1. magnesite (MgCO3) (R-3c, #167): r²SCAN optical dielectric constant calculated with r2SCAN 2.66
2. Rb3CuC4 (R-3m, #166): r²SCAN optical dielectric constant calculated with r2SCAN 2.81
3. Ra2CaI6 (P-62m): r²SCAN optical dielectric constant calculated with r2SCAN 4.24
4. ZnGa2Te4 (I-42m, #121): r²SCAN optical dielectric constant calculated with r2SCAN 9.31
5. Cs2GeF6 (Fm-3m, #225): r²SCAN optical dielectric constant calculated with r2SCAN 2.02
6. LaCuOS (P4/nmm, #129): r²SCAN optical dielectric constant calculated with r2SCAN 6.67
7. cubic perovskite CsHgF3 (Pm-3m): r²SCAN optical dielectric constant calculated with r2SCAN 2.96
8. NaBeP (P-6m2, #187): r²SCAN optical dielectric constant calculated with r2SCAN 6.28
9. Sr2ZnWO6 (P21/c): r²SCAN optical dielectric constant calculated with r2SCAN 4.40
10. BiTeF (P63mc, #186): r²SCAN optical dielectric constant calculated with r2SCAN 8.48
11. CsNbN2 (Fd-3m, #227): r²SCAN optical dielectric constant calculated with r2SCAN 6.56
12. LiSrH3 (P-3m1): r²SCAN optical dielectric constant calculated with r2SCAN 4.28
13. B2C (P4/mbm, #127): r²SCAN optical dielectric constant calculated with r2SCAN 4.67
14. Hf2TeO6 (P21/c): r²SCAN optical dielectric constant calculated with r2SCAN 4.75
15. defect chalcopyrite HgIn2Te4 (I-4, #82): r²SCAN optical dielectric constant calculated with r2SCAN 9.56 [experimental value: HgIn2Te4 (defect stannite, I-42m): electronic permittivity 8.53 (single crystal, along c, 300 K, infrared reflectivity)]
16. RbGaH2 (Pnma, #62): r²SCAN optical dielectric constant calculated with r2SCAN 4.75
17. Cs2CdPdCl6 (I4/mmm, #139): r²SCAN optical dielectric constant calculated with r2SCAN 4.67
18. BaSb2O6 (P-31m, #162): r²SCAN optical dielectric constant calculated with r2SCAN 3.24
19. Li2SiF6 (P312): r²SCAN optical dielectric constant calculated with r2SCAN 1.90
20. Ba4HfTi3O12 (R3m): r²SCAN optical dielectric constant calculated with r2SCAN 4.95
21. hexagonal perovskite RbMgH3 (P63/mmc): r²SCAN optical dielectric constant calculated with r2SCAN 3.29
22. Li3CuI4 (P-43m, #215): r²SCAN optical dielectric constant calculated with r2SCAN 3.52
23. RbCd(CO3)F (P-6c2, #188): r²SCAN optical dielectric constant calculated with r2SCAN 2.56
24. chalcopyrite-type ZnSiP2: r²SCAN optical dielectric constant calculated with r2SCAN 9.47 [experimental value: electronic permittivity 9.6 (in the basal plane)]